Computed values

Compound  System  Theory  Remark  O 1s XPS binding energy shift (initial-state approximation) referenced to the mean of all O sites in the defect-free film [eV]  Initial-state contribution to the O 1s binding energy shift, referenced to the same atom with no defect present [eV]
amorphous In-Ga-Zn oxide (In:Ga:Zn = 1:3:2)  O atom (bonded to 1 In and 2 Ga; 3.16 Å from the defect) at interstitial H (charge -1; as H on metal; nearest metals In at 1.9 Å, Ga at 1.9 Å, Zn at 2.0 Å, Ga at 3.1 Å and Ga at 3.3 Å)  r2SCAN  not checked against measurements; a learned potential made the glass; usually not the lowest form at this charge; without the cell's charged background, about 0.2 eV higher per unit of positive charge; with the core hole its sign may differ  0.62  -0.08
amorphous Ga-Zn oxide (Ga:Zn = 2:1)  O atom (bonded to 2 Ga and 2 Zn; 3.04 Å from the defect) at an O vacancy (charge 0; the missing O was bonded to 3 Ga; nearest metals Ga at 1.5 Å, Ga at 1.9 Å, Ga at 2.2 Å, Ga at 3.1 Å and Zn at 3.4 Å)  r2SCAN  not checked against measurements; a learned potential made the glass; includes a lasting rearrangement of the glass; with the core hole its sign may differ  -0.34  -0.25
amorphous In-Ga oxide (In:Ga = 1:2)  O atom (bonded to 3 Ga; 3.35 Å from the defect) at interstitial H (charge +1; as a hydroxyl; nearest metals Ga at 2.5 Å, Ga at 2.6 Å, Ga at 2.8 Å, Ga at 2.9 Å and In at 3.1 Å)  r2SCAN  not checked against measurements; a learned potential made the glass; includes a lasting rearrangement of the glass; without the cell's charged background, about 0.2 eV higher per unit of positive charge; with the core hole its sign may differ  0.29  -0.04
amorphous GaZnO_x (Ga/Zn = 5/1)  O atom (bonded to 2 Ga and 1 Zn; 3.70 Å from the defect) at interstitial H (charge +1; as a hydroxyl; nearest metals Ga at 2.4 Å, Ga at 2.4 Å, Ga at 2.6 Å, Zn at 2.7 Å and Zn at 3.1 Å)  r2SCAN  not checked against measurements; a learned potential made the glass; without the cell's charged background, about 0.2 eV higher per unit of positive charge; with the core hole its sign may differ  -0.15  -0.19
amorphous Ga-Zn oxide (Ga:Zn = 1:1)  O atom (neighbours Ga at 1.85 Å (which has 4 O), Zn at 1.89 Å (4 O), Zn at 1.98 Å (4 O), Ga at 2.17 Å (5 O); 2.5 Å from the defect) at interstitial H (charge -1; as H on metal; nearest metals Ga at 1.6 Å, Zn at 2.2 Å, Ga at 2.5 Å, Zn at 2.9 Å and Zn at 3.0 Å)  r2SCAN  not checked against measurements; a learned potential made the glass; usually not the lowest form at this charge; without the cell's charged background, about 0.2 eV higher per unit of positive charge; with the core hole its sign may differ  0.50  -0.63
amorphous In-Ga-Zn oxide (In:Ga:Zn = 4:1:1)  O atom (bonded to 2 In and 1 Ga; 3.96 Å from the defect) at interstitial H (charge -1; as a hydroxyl; nearest metals Ga at 2.4 Å, In at 2.7 Å, In at 2.7 Å, In at 2.9 Å and In at 3.1 Å)  r2SCAN  not checked against measurements; a learned potential made the glass; metals trap two of the electrons, and in HSE06 such forms are almost never as stable as charge +1; includes a lasting rearrangement of the glass; without the cell's charged background, about 0.2 eV higher per unit of positive charge; with the core hole its sign may differ  0.61  0.38
amorphous In-Ga-Zn oxide (In:Ga:Zn = 1:3:6)  O atom (bonded to 1 Ga and 3 Zn; 3.29 Å from the defect) at an O vacancy holding one H (charge -1; as H on metal; the missing O was bonded to 1 Ga and 3 Zn; nearest metals Zn at 1.9 Å, Zn at 2.0 Å, Ga at 2.1 Å, Zn at 2.7 Å and Ga at 2.8 Å)  r2SCAN  not checked against measurements; a learned potential made the glass; metals trap two of the electrons, and in HSE06 such forms are almost never as stable as charge +1; without the cell's charged background, about 0.2 eV higher per unit of positive charge; with the core hole its sign may differ  0.87  0.19
amorphous InGaO_x (In/Ga = 1/5)  O atom (of a hydroxyl; neighbours Ga at 1.82 Å (which has 4 O), Ga at 2.05 Å (6 O); H at 0.980 Å; 0.98 Å from the defect) at interstitial H (charge -1; as a hydroxyl; nearest metals Ga at 2.3 Å, Ga at 2.6 Å, In at 2.7 Å, Ga at 2.8 Å and Ga at 3.1 Å)  r2SCAN  not checked against measurements; a learned potential made the glass; metals trap two of the electrons, and in HSE06 such forms are almost never as stable as charge +1; without the cell's charged background, about 0.2 eV higher per unit of positive charge; with the core hole its sign may differ  1.09  0.81
InGaZnO4 (amorphous, quench rate = 3 K/ps)  O atom (bonded to 2 In, 1 Ga and 1 Zn; to 1 In, 1 Ga and 1 Zn without the defect; 2.43 Å from the defect) at an O vacancy holding one H (charge -1; as H on metal; the missing O was bonded to 3 Ga; nearest metals Ga at 1.7 Å, Ga at 2.0 Å, Ga at 2.2 Å, Ga at 3.0 Å and Zn at 3.3 Å)  r2SCAN  not checked against measurements; a learned potential made the glass; metals trap two of the electrons, and in HSE06 such forms are almost never as stable as charge +1; without the cell's charged background, about 0.2 eV higher per unit of positive charge; with the core hole its sign may differ  0.23  0.05
amorphous InZnO_x (In/Zn = 1/1)  O atom (bonded to 1 In and 3 Zn; 3.20 Å from the defect) at an O vacancy with one H 3.4 Å away (charge -1; as H on metal; the missing O was bonded to 3 In and 1 Zn; the metals nearest to the vacant site are Zn at 1.6 Å, In at 1.9 Å, In at 1.9 Å, In at 2.8 Å and In at 3.4 Å)  r2SCAN  not checked against measurements; a learned potential made the glass; it may ionize in a larger cell; metals trap two of the electrons, and in HSE06 such forms are almost never as stable as charge +1; without the cell's charged background, about 0.2 eV higher per unit of positive charge; with the core hole its sign may differ  -0.07  -0.13
amorphous In-Ga-Zn oxide (In:Ga:Zn = 1:2:1)  O atom (bonded to 1 In and 2 Ga; 3.48 Å from the defect) at an O vacancy holding one H (charge -1; as H on metal; the missing O was bonded to 2 In and 1 Ga; nearest metals Zn at 1.6 Å, Ga at 1.7 Å, In at 2.3 Å, In at 2.5 Å and In at 3.7 Å)  r2SCAN  not checked against measurements; a learned potential made the glass; metals trap two of the electrons, and in HSE06 such forms are almost never as stable as charge +1; without the cell's charged background, about 0.2 eV higher per unit of positive charge; with the core hole its sign may differ  -0.13  0.12
a-InGaZnO (In:Ga:Zn = 1:4:1)  O atom (bonded to 2 In and 1 Zn; 3.62 Å from the defect) at interstitial H (charge +1; as a hydroxyl; nearest metals Ga at 2.3 Å, Zn at 2.3 Å, Ga at 2.4 Å, Ga at 2.5 Å and In at 2.8 Å)  r2SCAN  not checked against measurements; a learned potential made the glass; without the cell's charged background, about 0.2 eV higher per unit of positive charge; with the core hole its sign may differ  -0.25  0.11
amorphous InZnO_x (In/Zn = 2/1)  O atom (bonded to 1 In and 3 Zn; 3.56 Å from the defect) at interstitial H (charge -1; as H on metal; nearest metals Zn at 1.7 Å, In at 1.9 Å, Zn at 2.8 Å, Zn at 3.0 Å and Zn at 3.4 Å)  r2SCAN  not checked against measurements; a learned potential made the glass; usually not the lowest form at this charge; includes a lasting rearrangement of the glass; without the cell's charged background, about 0.2 eV higher per unit of positive charge; with the core hole its sign may differ  -0.20  0.10
a-InGaZnO (In:Ga:Zn = 5:1:3)  O atom (bonded to 1 Ga and 2 Zn; 2.57 Å from the defect) at an O vacancy holding two H (charge 0; as two H on metals; the missing O was bonded to 2 In and 2 Zn; nearest metals In at 2.1 Å, Zn at 2.3 Å, In at 2.4 Å, Zn at 2.6 Å and Zn at 3.7 Å)  r2SCAN  not checked against measurements; a learned potential made the glass; with the core hole its sign may differ  0.00  -0.45
amorphous InZnO_x (In/Zn = 1/3)  O atom (bonded to 1 In and 3 Zn; 3.30 Å from the defect) at an O vacancy (charge +2; the missing O was bonded to 1 In and 3 Zn; nearest metals Zn at 2.4 Å, In at 2.4 Å, Zn at 2.5 Å, Zn at 2.7 Å and Zn at 2.9 Å)  r2SCAN  not checked against measurements; a learned potential made the glass; without the cell's charged background, about 0.2 eV higher per unit of positive charge; with the core hole its sign may differ  -0.11  -0.06
amorphous In2O3  O atom (bonded to 3 In; 3.74 Å from the defect) at interstitial H (charge +1; as a hydroxyl; nearest metals In at 2.4 Å, In at 2.6 Å, In at 2.7 Å, In at 2.9 Å and In at 3.0 Å)  r2SCAN  not checked against measurements; a learned potential made the glass; without the cell's charged background, about 0.2 eV higher per unit of positive charge; with the core hole its sign may differ  0.12  0.20